Computed values

A (101̄0)-cut slab of intermetallic Sc₃Pt₂ (approximately 12 Å thick) was studied in DFT (LDA), where its vacuum work function equals 4.03 eV.

The (111) surface of K2GeF6 (Fm-3m) (14.2 Å film) was studied in DFT-r2SCAN, where its surface energy equals 0.13 J m⁻².

A neutral W(Zn) center in intermetallic WPd₆Zn (P4/mmm) (calculated in a cell of 32 atoms) was studied in HISS, where its DOS within ~0.4 eV of EF equals 0.468 states/eV per atom.

Within PBEsol+D3, the (010) surface of gallium aluminum nitride (GaAlN₂) (Cm) (7.9 Å slab) (remark: doubtful: it includes the strain energy of another functional's geometry) is found to have a surface energy of 2.48 J m⁻².